Calculated properties

Crystal  Symmetry  System  Functional  Remark  Result
ordered GaSe₀.₆₂₅S₀.₃₇₅  P3m1, #156  -  HSE06@PBE  -  computed band-gap energy 1.8 eV
Au₅CuSn₂  Pmm2, #25  -  r²SCAN  doubtful: it includes the strain energy of another functional's geometry  ΔHf 0.0 eV atom⁻¹
TaWCrP₃  P3m1, #156  -  LDA  -  computed band-gap energy 0.0 eV
C15 ZrZn2  Fd-3m  -  GGA-PBE  -  electronic density of states at the Fermi level N(EF) 1.600 states/eV per atom
ordered PtNiGe₀.₅Si₁.₅  Pm, #6  +0.8% biaxial strain in the (100) plane  GGA-PBE  -  volume 14 A^3/atom
AgInAsCl  P3m1, #156  +2% biaxial strain in the (0001) plane  BLYP  -  energy relative to the unstrained structure 4.249 meV/atom; ⟨σ∥⟩ (tension positive) 1.157 GPa
A15 Mo₃Ir  -  +2.4% biaxial strain in the (001) plane, other dimensions held  GGA-PBEsol  -  electronic density of states near the Fermi level (within about 0.2 eV) 1.257 states/eV per atom; energy relative to the unstrained structure 36.90 meV/atom; ⟨σ∥⟩ (tension positive) 15.27 GPa
ZrTiO4  Cmmm  +1% biaxial strain in the (001) plane  GGA-PBEsol  doubtful  electron effective mass 0.89 mₑ
KSrFe4As4  C2/m  +1% uniaxial strain along [001]  GGA-PBEsol  -  electronic density of states near the Fermi level (within about 0.2 eV) 0.797 states/eV per atom
GeSi5  C2/m  +2% uniaxial strain along [010]  GGA-PBEsol  -  volume 21 A^3/atom
ordered Ga₀.₈Al₀.₂As  I-4, #82  -1.6% biaxial strain in the (001) plane  GFN1-xTB (tight binding)  -  energy relative to the unstrained structure 3.214 meV/atom; ⟨σ∥⟩ (tension positive) -1.422 GPa
GeSe  -  sheet  GGA-PBE  without LO-TO splitting  highest optical phonon frequency at Γ 227 1/cm